La5Co2 in C2/c, (100) surface, ending in La over Co by r2SCAN -> mean in-plane tensile surface stress 0.6 N/m
LaMg<sub>3</sub>Zn<sub>2</sub> intermetallic in C2/m, no. 12, (80-1) facet, outermost layer LaMgZn, subsurface Mg<sub>4</sub>Zn<sub>2</sub> by r2SCAN -> mean in-plane tensile surface stress 0.2 N/m
MnNb3Se6 in P6322, (10-10) surface, ending in half a plane of Nb2Se4 over MnNb2Se4 by r2SCAN -> mean in-plane tensile surface stress 0.2 N/m
VCoB<sub>3</sub> (vanadium cobalt boride) in Cmcm, no. 63, (110) facet, outermost layer V, subsurface Co by r2SCAN -> mean in-plane tensile surface stress 1.8 N/m
EuAl<sub>2</sub>Ge<sub>2</sub> (europium aluminum germanide) in P-3m1, no. 164, (0001) facet, outermost layer half a layer of Eu, subsurface Ge by r2SCAN -> mean in-plane tensile surface stress 0.5 N/m
K<sub>2</sub>OHBr(100) surface in P2<sub>1</sub>/m, no. 11, outermost layer H, subsurface Br by r2SCAN -> mean in-plane tensile surface stress 0.0 N/m
AgZn2GaO4 in I-42m, (001) surface, ending in half a plane of Zn over 2 O by r2SCAN -> mean in-plane tensile surface stress -1.3 N/m
C<sub>14</sub>H<sub>10</sub>Li<sub>2</sub>O<sub>6</sub>(10-2) surface in P2<sub>1</sub>/c, no. 14, outermost layer H, subsurface H and 2 C by r2SCAN+rVV10 -> mean in-plane tensile surface stress 0.0 N/m
ordered W<sub>0.25</sub>Mo<sub>0.75</sub>(010) surface in Cmcm, no. 63, outermost layer WMo<sub>3</sub>, subsurface WMo<sub>3</sub> by r2SCAN -> mean in-plane tensile surface stress 3.4 N/m
Ni<sub>2</sub>Ga intermetallic in P6<sub>3</sub>/mmc, no. 194, (10-10) facet, outermost layer NiGa, subsurface 2 Ni by r2SCAN -> mean in-plane tensile surface stress 4.3 N/m
PdTe<sub>2</sub> (palladium telluride) in P-3m1, no. 164, (10-10) facet, outermost layer Te, subsurface Pd by r2SCAN+rVV10 -> mean in-plane tensile surface stress 1.9 N/m
Bi<sub>2</sub>O<sub>2</sub>Te(101) surface in I4/mmm, no. 139, outermost layer Bi, subsurface O by r2SCAN -> mean in-plane tensile surface stress -0.2 N/m